r2SCAN on HSE06 geometries gives a pair made of a F atom occupying an O lattice site and a Si atom occupying a Hf lattice site in HfZrO4 [Pc] (polar orthorhombic phase, Hf and Zr in alternate (001) planes, charge 0, spin 1/2, on the O site with 2 Hf and 1 Zr at a mean 2.11 Å, about C1 symmetry, nucleus: O with 1 Hf at 2.09 Å and 2 Zr at 2.09 to 2.17 Å, 2.53 Å from the atom with the most spin) (remark: this charge is never the stable one; in a test radical the isotropic part was over 25% off the all-electron value) an isotropic ¹⁷O hyperfine coupling a of -35.7 MHz and an axial ¹⁷O hyperfine coupling b (A∥ = a + 2b) of -4.27 MHz. optB88-vdW on rev-vdW-DF2 geometries gives an ordered monolayer of the thiol C11H25NS (R-SH → RS* + ½ H2, R = 11-aminoundecyl) on clean Rh(111) (2-molecule cell, 4.6 molecules/nm²) (remark: not checked against measurements) a reaction energy per molecule (from the uncoated surface and the gas, negative if favourable) of -3.17 eV. r2SCAN with semicore states gives an O atom (bonded to 3 Ga and 1 Zn at 1.82 to 2.14 Å) in amorphous multicomponent oxide with In, Ga and Zn cations in a mole ratio of 1:4:1 (defect-free, melt-quenched sample 5) (remark: such values missed their lab check; a learned potential made the glass) a quadrupole coupling C_Q of ¹⁷O of -3.16 MHz. r2SCAN+rVV10 predicts that the etch step (*NH)2(*O)SiF + HF(g) + NH3(g) → (*NH)2SiF2 + *OH + NH3(g) (HF breaking the Si-O back bond, with NH3 as the proton's relay; NH in place of two of the site's O neighbours) on α-cristobalite SiO2(101) with 4.9 single silanols per nm² (1.63 nm² cell) (remark: the saddle covers only a later part of the step; charges from the smooth valence density) has a Bader charge of the reacting O atom at the transition state of -1.63 e, a Bader charge of the reacting Si atom at the transition state of 3.18 e, a Bader charge of the reacting F atom at the transition state of -0.82 e and a Bader charge of the reacting N atom at the transition state of -1.33 e. optB86b-vdW on r2SCAN geometries predicts that a vanadium atom occupying a Mo lattice site in cubic Mo3Si [Pm-3n] (remark: not checked against measurements) has a solution energy (against bulk V and bulk Mo) of -0.53 eV. LAK on r2SCAN geometries predicts that an O atom (bonded to 3 In and 1 Zn at 2.03 to 2.32 Å) in indium zinc oxide (amorphous, 5 In per 1 Zn) (defect-free, melt-quenched sample 4) (remark: such values missed their lab check; a learned potential made the glass) has a quadrupole coupling C_Q of ¹⁷O of 4.29 MHz. hybrid DFT (HSE06) gives near-interface V_Ga, fully strained (pseudomorphic) Al0.5Ga0.5N on GaN(0001) (3.5 Å from interface 2 into the Al0.5Ga0.5N facing the N-polar (000-1) face of GaN, bonded to 4 N) (remark: one site in one model; a metastable level; the defect moves or rebonds away from this site; a broken-symmetry spin state; this method missed its lab check) a transition level above valence band of GaN (+2/+1) of 0.21 eV, a transition level below conduction band of GaN (+2/+1) of 3.01 eV, a transition level above valence band of Al0.5Ga0.5N (+2/+1) of 0.62 eV and a transition level below conduction band of Al0.5Ga0.5N (+2/+1) of 3.53 eV. r2SCAN with HSE06 band edges predicts that a Br atom occupying a P lattice site in zinc-blende GaP [F-43m] (remark: such peaks were too low in GaN) has an emission peak if radiative (hole capture at charge +1) of 1.46 eV. DFT-PBEsol gives B3-type AlN with cation-site occupancies of 12.5% Be and 12.5% Ge (unstressed, disorder represented by a single Al36Be6Ge6N48 quasirandom cell) (remark: not checked against measurements) an energy relative to the wurtzite phase of 5.1 meV per formula unit. ωB97M-V/SMD//B3LYP-D4 gives the Si(CH3)2(NH2)-NHSiH3 + 2 HF reaction (aqueous, Si-N cleavage, SiCN cluster model) (extra explicit H2O: 3, etchant: 1 mol/L, preassociated, mechanism: associative) (remark: this method missed its lab check; the change with temperature is unreliable; ωB97M-V's Si-N barriers are far below those from measured etch rates) a Gibbs energy barrier at 80 °C (largest rise from the reactants or any minimum reached first) of 34.4 kJ/mol and a log10 of the Eyring rate per bond in s⁻¹ (80 °C, 1 mol/L of preassociated etchant) of 7.8. hybrid DFT (HSE06) predicts that a pair made of substitutional B and substitutional Be in diamond (C) (charge 0, spin 1/2, about Cs symmetry, nucleus: C with 4 C at 1.53 to 1.55 Å, 2.41 Å from the atom with the most spin, mean of 2 alike) (remark: probably depends on the cell's size) has a principal ¹³C hyperfine value (smallest in size) of 6.74 MHz, a principal ¹³C hyperfine value (middle in size) of 6.90 MHz, a principal ¹³C hyperfine value (largest in size) of 21.3 MHz and a core-polarization part of the isotropic ¹³C hyperfine coupling of -5.05 MHz. ωB97X-D3(BJ) predicts that the gas-phase oxidative addition CuCp + CH4 → CuH(CH3)Cp (remark: a species has a lower, rearranged form; a species is a high-lying triplet, not what would really form) has a C-H distance (broken bond, in the product) of 2.82 Å, a C-H Mayer bond order (broken bond, in the product) of 0.02, a Cu-C distance (new bond in the product) of 1.99 Å, a Cu-C Mayer bond order (new bond in the product) of 0.82, a Cu-H distance (new bond in the product) of 1.57 Å and a Cu-H Mayer bond order (new bond in the product) of 0.79. PBE0-D3(BJ)/SMD//B3LYP-D4 gives Si–N bond cleavage by aqueous H2F3⁻ in the silicon nitride cluster model Si(NH2)(OH)2-N(SiH3)2 (associative pathway, 3 additional explicit waters, etchant concentration 1 mol/L) (remark: this method missed its lab check; in ωB97M-V/SMD it lies below a neighboring minimum, so is no barrier from that side) a Gibbs energy of the fourth transition state relative to the separated reactants (Si-N breaks, 25 °C) of -22.7 kJ/mol. DFT (r2SCAN) gives a pair made of a Si atom occupying a Zr lattice site and a Si atom occupying a Zr lattice site in baddeleyite (ZrO2) (charge 0, atom: Si with 4 O at 1.65 to 1.67 Å, part of the defect) a Bader charge of Si (ground state) of 3.17 e. optB88-vdW//rev-vdW-DF2 gives Cl loss from Al(CH3)2Cl* to give Al(CH3)2* and Cl* on the Al-terminated (110) facet of Al3Ti already carrying 6.4 I adatoms per nm² (surface cell area 1.4 nm²) (remark: the same calculation in rev-vdW-DF2 missed its lab check on clean surfaces' barriers; the layer has a lower arrangement that the search missed; the saddle has no imaginary mode on a rigid slab; the surface itself rearranges; counts from the reactant's rearranged layer; the top may be too high, as its layer is in a higher form than the reactant's; it binds differently on the clean surface; the clean surface's value is doubtful) an energy of the transition state less that on the clean surface, both relative to the gas of 1.22 eV. HISS gives Ti on Si's site with added H near the interface of nitrided SiO2 on the polar faces of 4H-SiC (Si-face 4H-SiC(0001)/nitrided SiO2 interface 1, 3.1 Å on the 4H-SiC side) (remark: one site in one model; its depth differs with its charge; not checked against measurements) a transition level above valence band of 4H-SiC (+1/-1) of 1.88 eV and a transition level above valence band of 4H-SiC (-1/-2) of 3.13 eV.